Simulation summary

Task: estimate the r2SCAN result for PtAl8 (space group I4/mmm).
Answer: Pt 5d PDOS per atom integrated over occupied states 9.0, Pt 5d-band center vs. EF (occupied states) -4.51 eV, Al 3p PDOS per atom integrated over occupied states 2.1 and Al 3p-band center vs. EF (occupied states) -4.63 eV

Q: What does r2SCAN give for NaMnSeS (space group Pmmn)?
A: The nearest-neighbour Mn–S distance is 2.36 Å, the nearest-neighbour Mn–Se distance is 2.48 Å and the nearest-neighbour Na–S distance is 2.83 Å.

Task: estimate the r2SCAN shifted to the HSE06 gap + SOC result for C6H16Cl4N2Pb (space group P21/c).
Answer: threshold energy for direct absorption of 1 per micrometer 3.07 eV, calculated absorption onset relative to the band gap 0.00 eV, threshold energy for direct absorption of 10 per micrometer 4.10 eV, direct-transition absorption coefficient α(589 nm) 0.00 per μm and η_max of an ideal 0.5 μm thick solar cell (direct transitions only) 3.1 %

Task: estimate the r2SCAN result for NiPdAuZn (space group F-43m).
Answer: C_abs/V of a small sphere in water (400–700 nm) 18 μm²/μm³ and C_abs/V of a small sphere in water (700–1350 nm) 6.2 μm²/μm³

Task: estimate the r2SCAN+rVV10 result for Y₃HfSb₄ (space group P2/c).
Answer: formation energy per atom -1.17 eV atom⁻¹

Task: estimate the r2SCAN+rVV10 result for Cs₂ZnSiSe₄ (space group Fddd).
Answer: formation energy per atom -1.10 eV atom⁻¹

Task: estimate the r2SCAN result for La₃CS₂ (space group C2/c).
Answer: elastic constant C11 159 GPa, elastic constant C12 38.8 GPa, elastic constant C13 63.4 GPa, elastic constant C22 151 GPa, elastic constant C23 35.7 GPa and elastic constant C33 161 GPa

Task: estimate the r2SCAN result for ScZnIn2 (space group P4/mmm).
Answer: elastic constant C11 134 GPa, elastic constant C12 46.1 GPa, elastic constant C13 44.7 GPa, elastic constant C33 135 GPa, elastic constant C44 49.9 GPa and elastic constant C66 51.4 GPa